First-principles data

Ag2 Se2 Sr1 (No. 164); r2SCAN; elastic Debye temperature: 199.3 K
Br1 F2 I1 O2 Sn4 (No. 35); SevenNet-l3i5+D3(BJ) (machine-learned potential); elastic Debye temperature: 190.4 K
C1 V6 Zn2 (No. 139); r2SCAN; elastic Debye temperature: 512.8 K
Cd3 S5 Se1 Zn3 (No. 156); PBEsol; elastic Debye temperature: 260.2 K
Rh3 V2 (No. 71); HSE06; elastic Debye temperature: 439.0 K
Fe1 Ga1 (No. 221); LDA; elastic Debye temperature: 488.6 K
ScRhPd2 (P4/mmm); PBEsol; elastic Debye temperature: 375.6 K
ordered In$_{0.4}$Al$_{0.4}$Ga$_{0.2}$Sb$_{0.8}$As$_{0.2}$ (No. 44); PBEsol; elastic Debye temperature: 243.3 K